Formula; Space group; Case; Theory; Remark; Result
MgO; Fm-3m; Co on Mg's site, charge 0, spin 3/2, about D2h symmetry, nucleus: Mg with 6 O at 2.09 to 2.10 Å, 4.21 Å from the atom with the most spin, mean of 6 alike; PBEsol on HSE06 geometries; "a mean over unlike nuclei or directions; another electronic state than HSE06's"; "²⁵Mg quadrupolar coupling constant CQ -0.20 MHz; spin-up minus spin-down electron count in the atom's Voronoi cell 0.005 electrons"
Si–Si bond rupture in aqueous medium with NH2O⁻ as the etching species (silicon represented by the cluster SiHF2–SiH3); -; plus 3 explicit H2O, etchant conc. 1 M, proceeding associatively on a path other than the lowest found; ωB97M-V/SMD//B3LYP-D4; "this method missed its lab check; rough, as a constrained structure stands in for a saddle"; overall free-energy barrier ΔG‡ (25 °C, largest climb from the reactants or any earlier minimum) 45.4 kJ mol⁻¹
SiC; F-43m; Ti on Si's site at the C core of the 30° Shockley partial, Burgers vector 1/6⟨112⟩, line along ⟨110⟩, glide plane (111), core structure: glide set, with its core atoms paired along the line, one defect per 12.3 Å of line; HSE06 on r2SCAN geometries; not checked against measurements; "most stable charge state at the dislocation core with the Fermi level at mid-gap 0.00 e; equilibrium charge state q in the bulk for EF = E_VBM + Eg/2 0.00 e"
bare Ir(111); -; ordered monolayer of the carboxylic acid C5H10O2 (R-COOH → RCOO* + ½ H2, R = butyl), 4.49 molecules per nm², 2 per cell; r2SCAN+rVV10 on rev-vdW-DF2 geometries; not checked against measurements; work function Φ of the uncoated substrate 5.64 eV